We ran r²SCAN+rVV10 on a (2 1 0)-oriented surface of orthorhombic NaHgAs (Pnma) and found that its work function φ is 4.36 eV.

When a (0001)-oriented surface of rhombohedral Ba4Tc3O12 (R-3m) is calculated with PBEsol, the work function φ is 2.94 eV.

When the (210) surface of Au2Ga3Al (C2221) is calculated with r²SCAN, the work function φ is 4.59 eV.

When a (1 0 5)-oriented surface of tetragonal Y7Mg2H10 (I4/mmm) is calculated with r²SCAN, the work function φ is 3.15 eV.